First-principles data

With PBEsol on HSE06 geometries, we obtain for Mg on C's site next to a vacancy of C in C (Fd-3m) (charge -2, spin 1, about D3d symmetry, nucleus: C with 4 C at 1.50 to 1.55 Å, 1.5 Å from the atom with the most spin, mean of 12 alike) an isotropic ¹³C hyperfine coupling a of -2.34 MHz, an axial ¹³C hyperfine coupling b (A∥ = a + 2b) of 0.67 MHz and a net spin on the atom (in its Voronoi cell) of 0.008 electrons.